Calculated properties

polar orthorhombic (Pca21) ZrO₂ with Sc on 6.25% of the cation sites and compensating vacancies on 1.56% of the O sites, (001) film at -3% biaxial strain, one quasi-random Zr30Sc2O63 cell, lowest unconstrained path found for polarization reversal in 32 formula units by HSE06 on r2SCAN+rVV10 geometries → calculated band gap (at the transition state) 5.0 eV
AlN with 16.7% cation-site B doping in the layered-hexagonal (h-BN-type) phase, layers held planar, clamped to the wurtzite phase's (0001) plane at -2% biaxial strain, one quasi-random Al40B8N48 cell by HSE06 on r2SCAN+rVV10 geometries (remark: this method missed its lab check) → calculated band gap (counting any defect levels) 4.5 eV
AbA/BaB/AbA-stacked 3-layer H-MoTe₂, sites lettered from the bottom, anions in capitals by DFT-LDA (remark: not checked against measurements) → calculated band gap 0.8 eV
yttrium-doped wurtzite AlN (16.7% of cation sites) with dopants filling consecutive basal planes in turn, stress-free, Al40Y8N48 cell by GGA-PBEsol (remark: the same calculation in HSE06 missed its lab check) → calculated band gap (counting any defect levels) 2.7 eV
rock salt GaN with Mg on 16.7% of the cation sites and Hf on 16.7% of the cation sites, stress-free, one quasi-random Ga32Mg8Hf8N48 cell by HSE06 on r2SCAN+rVV10 geometries (remark: this method missed its lab check) → calculated band gap (counting any defect levels) 3.0 eV
polar o-HfO₂ co-doped on the cation sublattice with Y (6.25%) and Ta (6.25%), stress-free, one quasi-random Hf28Y2Ta2O64 cell, uniform polarization reversal with oxygen crossing the cation planes, through Pbcm by HSE06 on r2SCAN+rVV10 geometries → calculated band gap (at the transition state) 5.3 eV
Li and Si co-doped wurtzite AlN (8.33% and 16.7% of cation sites, respectively), stress-free, one quasi-random Al36Si8Li4N48 cell by r2SCAN+rVV10 (remark: the same calculation in HSE06 missed its lab check) → calculated band gap (counting any defect levels) 3.0 eV
tetragonal (P42/nmc) ZrO₂ co-doped with La on 3.12% and Gd on 3.12% of the cation sites, with compensating vacancies on 1.56% of the O sites, stress-free, one quasi-random Zr30LaGdO63 cell by DFT-LDA (remark: not checked against measurements; 4f levels left out) → calculated band gap (counting any defect levels) 3.9 eV
perovskite BaTiO₃ with 3 Ti replaced by Sn in a supercell of 8 formula units, one quasi-random cell, stress-free, space group Cm by r2SCAN+rVV10 (remark: not checked against measurements) → calculated band gap 3.0 eV
antipolar Pbca-HfO₂ with 25% of the host cations replaced by zirconium, stress-free, one quasi-random Hf24Zr8O64 cell by HSE06 on r2SCAN+rVV10 geometries → calculated band gap (counting any defect levels) 5.8 eV
1L-NbOI₂ (NbOI₂-type), at -4% biaxial strain, relaxed from a polar start by HSE06 on r2SCAN+rVV10 geometries (remark: not checked against measurements; it has no polar well) → calculated band gap 1.3 eV
Mg and Si co-doped wurtzite GaN (16.7% and 16.7% of cation sites, respectively), stress-free, one quasi-random Ga32Mg8Si8N48 cell, uniform polarization reversal through the layered hexagonal structure by HSE06 on r2SCAN+rVV10 geometries → calculated band gap (at the transition state) 2.8 eV
Mg and Si co-doped wurtzite GaN (16.7% and 16.7% of cation sites, respectively), (0001) film at +2% biaxial strain, one quasi-random Ga32Mg8Si8N48 cell by GGA-PBEsol (remark: the same calculation in HSE06 missed its lab check) → calculated band gap (counting any defect levels) 1.5 eV
tetragonal (P42/nmc) phase of HfO₂ doped with Eu on 6.25% of cation sites, with 1.56% of the O sites vacant for charge compensation, stress-free, one quasi-random Hf30Eu2O63 cell by DFT-LDA (remark: not checked against measurements; the tetragonal cell is distorted, and is tetragonal only on average; 4f levels left out) → calculated band gap (counting any defect levels) 4.3 eV
Mg and Zr co-doped wurtzite AlN (8.33% and 8.33% of cation sites, respectively), stress-free, one quasi-random Al40Mg4Zr4N48 cell by HSE06 hybrid DFT (remark: this method missed its lab check) → calculated band gap (counting any defect levels) 3.8 eV
Zn and Zr co-doped wurtzite AlN (8.33% and 8.33% of cation sites, respectively), (0001) film at +3% biaxial strain, one quasi-random Al40Zn4Zr4N48 cell by HSE06 on r2SCAN+rVV10 geometries (remark: this method missed its lab check) → calculated band gap (counting any defect levels) 3.4 eV
layered hexagonal (held flat) Al0.67Sc0.33N with Ga on 16.7% of the cation sites, clamped to the wurtzite phase's (0001) plane at -3% biaxial strain, one quasi-random Al24Sc16Ga8N48 cell by r2SCAN+rVV10 (remark: the same calculation in HSE06 missed its lab check) → calculated band gap (counting any defect levels) 2.4 eV
tetragonal (P42/nmc) Hf₀.₅Zr₀.₅O₂:V,N with V at a cation-site fraction of 12.5% and N at an anion-site fraction of 6.25%, stress-free, one quasi-random Hf14Zr14V4O60N4 cell by GGA-PBEsol (remark: not checked against measurements; the tetragonal cell is distorted, and is tetragonal only on average) → calculated band gap (counting any defect levels) 2.0 eV
α-PbO2-type TiO2 with 2 Lu for Ti and 1 O vacancy in 16 formula units, lowest arrangement found, stress-free, space group P1 by HSE06 on r2SCAN+rVV10 geometries (remark: not checked against measurements; the α-PbO2-type cell is partly reconstructed; the α-PbO2-type cell's phonons weren't tested; 4f levels left out) → calculated band gap 4.2 eV
antipolar o-HfO₂ (Pbca) with 6.25% Al cation substitution compensated by 1.56% vacancies on the O sublattice, clamped to the polar phase's (111) plane at +2% biaxial strain, in its own lowest orientation, one quasi-random Hf30Al2O63 cell by GGA-PBEsol (remark: not checked against measurements) → calculated band gap (counting any defect levels) 3.9 eV
polar orthorhombic (Pca21) Hf₀.₅Zr₀.₅O₂ with Sc on 6.25% of the cation sites and compensating vacancies on 1.56% of the O sites, (111) film at +1% biaxial strain, one quasi-random Hf15Zr15Sc2O63 cell, uniform polarization reversal through the tetragonal structure by HSE06 on r2SCAN+rVV10 geometries → calculated band gap (at the transition state) 5.5 eV
polar orthorhombic (Pca21) ZrO₂ with Ca on 3.12% of the cation sites and compensating vacancies on 1.56% of the O sites, (111) film at +2% biaxial strain, one quasi-random Zr31CaO63 cell, uniform polarization reversal with the polar and spacer layers swapping roles by HSE06 on r2SCAN+rVV10 geometries → calculated band gap (at the transition state) 5.3 eV
polar orthorhombic (Pca21) HfO2 with Sc on 18.8% of the cation sites and compensating vacancies on 4.69% of the O sites, stress-free, one quasi-random Hf26Sc6O61 cell by HSE06 hybrid DFT (remark: not checked against measurements; the polar phase is strongly distorted; a more distorted form of the stress-free polar phase is lower) → calculated band gap (counting any defect levels) 5.5 eV
monoclinic ZrO₂ (P21/c) alloyed with Gd and Nb at 3.12% and 3.12% of the metal sites, respectively, stress-free, one quasi-random Zr30GdNbO64 cell by HSE06 on r2SCAN+rVV10 geometries (remark: not checked against measurements; 4f levels left out) → calculated band gap (counting any defect levels) 4.6 eV
a bilayer of GaSe-type In2SSe (S-In-In-Se from the bottom) on InSe in AbbA BccB stacking, sites lettered from the bottom, anions in capitals, strained to a common lattice by rev-vdW-DF2 (remark: not checked against measurements) → calculated band gap 1.0 eV
wurtzite AlN with Hf on 8.33% of the cation sites and C on 8.33% of the anion sites, stress-free, one quasi-random Al44Hf4C4N44 cell by r2SCAN meta-GGA (remark: the same calculation in HSE06 missed its lab check) → calculated band gap (counting any defect levels) 3.3 eV
bilayer of WSSe (S-W-Se from the bottom) on MoSSe (Se-Mo-S from the bottom) in AbA BaB stacking, sites lettered from the bottom, anions in capitals, strained to a common lattice by rev-vdW-DF2 (remark: not checked against measurements) → calculated band gap 1.0 eV
polar orthorhombic (Pca21) ZrO₂ with Sr on 3.12% of the cation sites and compensating vacancies on 1.56% of the O sites, clamped to the polar phase's (001) plane at +2% biaxial strain, in its own lowest orientation, one quasi-random Zr31SrO63 cell by HSE06 on r2SCAN+rVV10 geometries (remark: not checked against measurements) → calculated band gap (counting any defect levels) 5.1 eV
wurtzite GaN with Lu on 16.7% of the cation sites, (0001) film at +2% biaxial strain, one quasi-random Ga40Lu8N48 cell by HSE06 on r2SCAN+rVV10 geometries (remark: this method missed its lab check) → calculated band gap (counting any defect levels) 2.9 eV
ZrO₂, polar orthorhombic phase (Pca21), (001) film at +2% biaxial strain by HSE06 on r2SCAN+rVV10 geometries (remark: not checked against measurements) → calculated band gap 5.5 eV
perovskite-type SrTiO₃/BaTiO₃ superlattice with (111) interfaces, 3 and 1 cation planes in turn, stress-free, space group Cm by DD-PBE0 on r2SCAN+rVV10 geometries (remark: not checked against measurements) → calculated band gap 3.4 eV
HfO₂:Ce (Pca2₁, Ce on 6.25% of cation sites), clamped to the polar phase's (001) plane at -3% biaxial strain, in its own lowest orientation, one quasi-random Hf30Ce2O64 cell by DFT-LDA (remark: not checked against measurements) → calculated band gap (counting any defect levels) 2.2 eV